Calculations on In on Ga's site next to interstitial Ga in wurtzite GaN [P63mc] (in its lowest form at each charge) with DFT-r2SCAN (remark: not checked against measurements) yield a transition level above valence band (+3/+1) of 1.47 eV, a pressure coefficient of the transition level's height above the valence band (+3/+1) of 12 meV/GPa and a pressure coefficient of the transition level's depth below the conduction band (+3/+1) of 24 meV/GPa.

Calculations on the reaction Si-N + HCl → Si-Cl + H-N of one molecule with one Si-N bond in vitreous Si4O5N2 (attack at Si bearing 1 O and 3 N, one 1.71 Å bond chosen as representative, leaving N attached to 3 Si with its other bonds 113° and 119° from it) with PBE0-D3(BJ) on r²SCAN+rVV10 geometries (remark: a learned potential made the glass; the highest of 2 saddles; the attacked bond doesn't fully break) yield a calculated gap of the cell at Γ (at the transition state) of 5.69 eV.

Calculations on the H abstraction step Ir(N,N′-dimethylacetamidinate)(CO)2* → Ir(CH3NC(CH3)NCH2)(CO)2* + H* on iridium(111) at a CO precoverage of 5.6 nm⁻² (1.61 nm² cell, Me-amd: N,N'-dimethylacetamidinate) with RPBE//rev-vdW-DF2 (remark: any barrier to entering the layer is left out) yield an energy of the transition state relative to the gas-phase reactant of 1.98 eV.

With optB88-vdW on rev-vdW-DF2 geometries, we obtain for an ordered monolayer of the carboxylic acid C13H23F3O2 (R-COOH → RCOO* + ½ H2, R = 12,12,12-trifluorododecyl) on clean Pt(111) (grafting density 5 molecules/nm², 1 per simulation cell) (remark: not checked against measurements; noisy by about 0.05 eV) a work function of the uncoated surface of 5.99 eV.

With DFT-r2SCAN, we obtain for phosphorus on the tellurium site adjacent to a vacancy on the cadmium sublattice in zinc blende cadmium telluride (charge -2, C3v symmetry, local vibrational mode: the highest of 2, 2-fold degenerate) a share of the mode's kinetic energy (on the defect's P) of 0.88, a share of the mode's kinetic energy (on a Cd 2.52 Å from the defect's P, the highest in share of 3 such) of 0.04, a share of the mode's kinetic energy (on a Cd 2.52 Å from the defect's P, the 2nd highest in share of 3 such) of 0.04 and a share of the mode's kinetic energy (on a Cd 2.52 Å from the defect's P, the 3rd highest in share of 3 such) of 0.04.

Calculations on calcium on the aluminum site adjacent to the copper interstitial in sapphire (aluminum oxide) (charge -1, spin 1/2, about C3 symmetry, nucleus: Al with 3 O at 1.78 Å and 1 Cu at 2.14 Å, with the most spin) with DD-PBE0 on HSE06 geometries (remark: this charge is never the stable one; the isotropic part lacks core polarization) yield an isotropic ²⁷Al hyperfine coupling a of 1255 MHz and an axial ²⁷Al hyperfine coupling b (A∥ = a + 2b) of 38.8 MHz.

Calculations on iodine on the selenium site in Zn4SeS3 [P-43m, #215] (ordered alloy, elemental reference states for all atomic chemical potentials) with DFT-HSE06 (remark: not checked against measurements) yield a formation energy with Fermi level in mid gap of 1.09 eV, a most stable charge with Fermi level in mid gap of 1 e and a formation energy with Fermi level at valence band top (charge +1) of -0.42 eV.

With optB88-vdW on rev-vdW-DF2 geometries, we obtain for an ordered monolayer of the thiol C6H5F9S (R-SH → RS* + ½ H2, R = 1H,1H,2H,2H-perfluorohexyl) on uncoated NiAl(110) substrate (grafting density 2.47 molecules/nm², 2 per simulation cell) (remark: not checked against measurements) a reaction energy per molecule (from the uncoated surface and the gas, negative if favourable) of -1.73 eV.

Calculations on the band of the Si-O stretch of O bonded to Si and Zn (one mode per cell) at the reacting site after the step O-SiMe3* + ZnEt2 → O-ZnEt* + SiMe3Et (earlier: SiMe3(NMe2) binds at O-H and loses NMe2 as HNMe2) on (101) surface of α-cristobalite SiO2 with 4.9 Q³ silanols/nm² (1.6 nm² supercell) with DFT-PBEsol (remark: such values missed their lab check in r2SCAN+rVV10; the product may have lower forms) yield a harmonic wavenumber of 1067 cm-1.

With HISS, we obtain for an O vacancy with added 2 H near the interface of amorphous La2O3 on amorphous SiO2 (6.0 Å into the amorphous SiO2 from interface 1) (remark: one site in one model; a metastable level in HSE06; the passivant doesn't stay bonded at the defect; the same calculation in HSE06 missed its lab check) a transition level above valence band of amorphous La2O3 (+2/+1) of 2.75 eV.

Calculations on V_O with SH added, near the amorphous SiO2/amorphous InGaZnO4 interface (distance from interface 1 into the amorphous InGaZnO4: 0.8 Å) with TASK (remark: one site in one model; a metastable level in HSE06; the glass itself may hold the carrier; the passivant doesn't stay bonded at the defect; includes a wider rearrangement of the stack; an unsure charge correction; the same calculation in HSE06 missed its lab check) yield a transition level above valence band of amorphous InGaZnO4 (+5/+4) of 1.96 eV and a transition level above valence band of amorphous InGaZnO4 (+4/+3) of 0.43 eV.

Calculations on an O atom (bonded to 2 In and 2 Ga; 3.08 Å from the defect) at interstitial H (charge +1; as a hydroxyl; nearest metals Ga at 2.4 Å, In at 2.6 Å, In at 2.7 Å, In at 2.9 Å and Ga at 3.1 Å) in indium gallium oxide (amorphous, 1 In per 2 Ga) with LAK on r²SCAN geometries (remark: such values missed their lab check; a learned potential made the glass) yield a quadrupole coupling C_Q of ¹⁷O of -3.38 MHz.

Calculations on chromium diffusing by the vacancy mechanism in RuAl (ruthenium aluminide) [Pm-3m, #221] (substituting for Al, as a complex with a vacant Al site) with DFT-r2SCAN (remark: this method missed its lab check; the vacancy wasn't relaxed in its final electronic state) yield an activation energy of diffusion at a fixed vacancy concentration of 3.65 eV.

Calculations on an O atom (in C11H19O2; bonded to C, and to Hf of the surface; accepting an H bond from O; one of 2 alike) of reacted 2,2,6,6-tetramethyl-3,5-heptanedione (enol) (split into C11H19O2 (on Hf) and H (on O)) on hydroxyl-covered monoclinic HfO2(-111) with OH densities of 2.3 nm⁻² (terminal) and 2.3 nm⁻² (bridging) (adsorbate coverage of 0.57 per nm²) with r²SCAN+rVV10 (remark: other products may be lower) yield a bond length O-C of 1.29 Å, a bond length O-Hf (to the surface) of 2.25 Å, a hydrogen-bond length from H to its acceptor (accepted from O) of 1.68 Å and a height above the adsorbate-free surface's top heavy atom of 0.4 Å.

With DFT-r2SCAN, we obtain for nitrogen on the sulfur site adjacent to rhenium on the molybdenum site in 2H-molybdenum disulphide [P6_3/mmc, #194] (2H polytype, at the measured lattice, charge 0, Cs symmetry, local vibrational mode: the highest of 4) a harmonic wavenumber of 588 cm-1 and a harmonic wavenumber (¹⁵N in place of ¹⁴N at the defect's N) of 570 cm-1.

Calculations on a Ti atom (bonded to 4 O, and to Si of the surface) of intact adsorbed Ti(OiPr)4 on bare, unpassivated NiSi(010) (space group No. 62, Pnma setting, b shortest) (adsorbate coverage of 0.44 per nm²) with r²SCAN on r²SCAN+rVV10 geometries (remark: the thin slab distorts; the surface is metastable, as it has a lower form; partly dissociated, with a bond stretched by over 18%) yield a Bader charge of Ti (ground state) of 1.98 e, a Bader charge of Ti (with the core hole, counting its charge) of 1.60 e and an adsorbate's gain of Bader electrons with the core hole (which overstates the charge transfer) of 1.23.

With DFT-r2SCAN, we obtain for osmium on the germanium site in rutile germania (net spin moment: 0 μB for charge +2, 1 μB for charge +1) (remark: such values missed their lab check) a relaxation energy (charge +2, from the geometry of charge +1) of 0.65 eV, a Huang Rhys factor (charge +2, from the geometry of charge +1) of 8.6, an effective phonon energy (charge +2, along the +2/+1 configuration coordinate) of 65 meV, a relaxation energy (charge +1, from the geometry of charge +2) of 0.68 eV, a Huang Rhys factor (charge +1, from the geometry of charge +2) of 8.8 and an effective phonon energy (charge +1, along the +2/+1 configuration coordinate) of 67 meV.

Calculations on an In vacancy near the interface of Al2O3 on In-terminated InP(001) (6.5 Å into the InP from interface 1, the upper cation-terminated (001) face of InP against Al2O3, at a site bonded to 4 P, Fermi level at the VBM of InP, against tetragonal In) with DFT-HSE06 (remark: one site in one model; the defect moves or rebonds away from this site; a hybrid's energy for a metal is a doubtful reference; not checked against measurements) yield a formation energy (charge 0) of 3.64 eV and a formation energy (charge -1) of 4.99 eV.

With harmonic transition-state theory on r²SCAN+rVV10//rev-vdW-DF2, we obtain for the surface reaction H2O* + Cl* → HCl* + OH* on an Al/Cu-terminated η2-CuAl(001) slab in the b < c < a axis setting (remark: the same calculation in rev-vdW-DF2 missed its lab check on barriers) a log10 of the backward rate constant in s⁻¹ (300 °C, per site at unit coverages) of 12.4.

Calculations on Ga on Zr's site next to a vacancy of O in monoclinic ZrO2 [P21/c] (charge -2, spin 1/2, on the O site with 3 Zr at a mean 2.09 Å, about C1 symmetry, nucleus: Zr with 7 O at 2.05 to 2.28 Å, 3.38 Å from the atom with the most spin) with PBEsol on HSE06 geometries (remark: not checked against measurements) yield a quadrupole coupling eQVzz/h of ⁹¹Zr of -22.8 MHz.

Calculations on a Zn atom (bonded to 4 O; 3.30 Å from the defect) at an O vacancy (charge +2; the missing O was bonded to 2 In and 2 Zn; nearest metals Zn at 2.1 Å, In at 2.2 Å, In at 2.3 Å, Zn at 2.5 Å and Ga at 2.7 Å) in a-InGaZnO4 model prepared by cooling at 3 K/ps with DFT-r2SCAN (remark: such values missed their lab check; a learned potential made the glass; includes a lasting rearrangement of the glass) yield a quadrupole coupling C_Q of ⁶⁷Zn of 20.6 MHz and a field-gradient asymmetry η of 0.81.

With ωB97M-V with measured sublimation enthalpies and rev-vdW-DF2's formation energy of the solid, we obtain for the reaction Ti(N(CH3)2)3Cp(g) + [AlI3]2(g) + 3 H2(g) → TiAl(s) + AlCp(g) + 3/2 HN(CH3)2(g) + 3/2 CH3NCH2(g) + 6 HI(g) (remark: this method missed its lab check) a reaction enthalpy at 298 K of 9.60 eV.

With DFT-HSE06, we obtain for a Si dangling bond (backed by two Si and one O) near the interface of SiO2 on Si(001) (model 3) (0.7 Å into the Si from interface 2, total charge 0, reaction: Si-H + H′2 → Si-H′ + HH′) (remark: one path at one site in one model; this method missed its lab check) an energy of the initial state relative to the neutral passivated site alone and H2 in the gas of 0.80 eV and an energy of the transition state relative to the neutral passivated site alone and H2 in the gas of 2.24 eV.

Calculations on the gas-phase formation of IrH(acac)(SH)(CO)2 from Ir(acac)(CO)2 and H2S via oxidative addition (acac: acetylacetonate) with r²SCAN-D4//ωB97X-D3(BJ) (remark: the same calculation in ωB97M-V missed its lab check on activation energies) yield an activation enthalpy at 298 K (from separated reactants, singlet path) of 63.9 kJ/mol.

With DFT-PBEsol, we obtain for C migration along a Σ3 [1-10](111) symmetric tilt boundary of bcc-Ta (remark: the same calculation in r2SCAN missed its lab check) an activation energy including any defect formation (along [1-10]) of 2.31 eV, an activation energy including any defect formation (along [11-2]) of 2.31 eV, an activation energy in the easiest direction minus the bulk's of 0.70 eV and an activation energy in the easiest direction minus the bulk's, plus the segregation energy of -0.15 eV.

Calculations on the wet-etch step in which HF in water breaks the Si–Si bond of the SiF3-SiF3 model of silicon (3 extra explicit H2O, [etchant] = 1 M, associative pathway) with r²SCAN-D4/SMD//B3LYP-D4 (remark: this method missed its lab check; the change with temperature is unreliable; rough, as its top isn't a saddle) yield a log10 of the Eyring rate per bond in s⁻¹ (80 °C, 1 mol/L of etchant) of 1.2.

Calculations on the etch step ClF(g) → Cl (on the site's neighbour Si and a further Si) + F (on the site's own Si), with the surface's Si-Si parted, and Si-Cl formed (the first reaction of ClF near the Si-Si dimer bond of (*Si)2(*SiCl)SiCl) on Cl-terminated Si(100)-(2×1) (one Cl per dimer atom) (1.18 nm² supercell) with rev-vdW-DF2//r²SCAN+rVV10 (remark: not checked against measurements; a ligand bridges two atoms, which the equation doesn't show) yield a reaction energy (from the separated reactants to the product) of -2.65 eV.

With rev-vdW-DF2, we obtain for the band of the antisymmetric Si-N stretch of NH bonded to two Si (mixed with the Si-O stretch of OH bonded to Si; bend of OH bonded to Si; 11 modes per cell) on (0001) face of beta-Si3N4 carrying 6.0 OH sites and 6.0 NH sites per nm² (1.5 nm² supercell) (remark: not checked against measurements) an infrared intensity (per cell, field normal to the surface) of 63 km/mol.

With DFT-HSE06, we obtain for Hf on Al's site next to a vacancy of Al in wurtzite AlN [P63mc] (charge -1, spin 1/2, about C1 symmetry, nucleus: N with 4 Al at 1.88 to 1.90 Å, 2.89 Å from the atom with the most spin) a principal ¹⁴N hyperfine value (smallest in size) of 2.27 MHz, a principal ¹⁴N hyperfine value (middle in size) of 2.27 MHz, a principal ¹⁴N hyperfine value (largest in size) of 8.10 MHz and a core-polarization part of the isotropic ¹⁴N hyperfine coupling of -1.74 MHz.

Calculations on the gas-phase ion-pair formation e⁻ + Ti(NCO)(NMe2)3 → Ti(NMe2)3⁺ + NCO⁻ + e⁻ with r²SCAN-D4//ωB97X-D3(BJ) (remark: not checked against measurements) yield a thermochemical threshold energy at 0 K of 7.07 eV.

With r²SCAN on HSE06 geometries, we obtain for sulfur on the nitrogen site adjacent to the hydrogen interstitial in BN (boron nitride) [F-43m, #216] (charge +1, spin 1/2, about Cs symmetry, nucleus: B with 1 H at 1.34 Å, 2 N at 1.46 Å and 1 S at 1.72 Å, with the most spin) (remark: this charge is never the stable one; in a test radical the isotropic part was over 25% off the all-electron value) an isotropic ¹¹B hyperfine coupling a of 87.4 MHz and an axial ¹¹B hyperfine coupling b (A∥ = a + 2b) of 45.9 MHz.

Calculations on palladium on the vanadium site in VN (vanadium mononitride) [P-6m2, #187] with DFT-r2SCAN yield a Bader charge of Pd of 0.30 e, a magnetic moment of Pd of 0 μB, a relaxation volume of 4.7 Å³, a shortest Pd-N distance of 2.20 Å and a shortest Pd-V distance of 2.61 Å.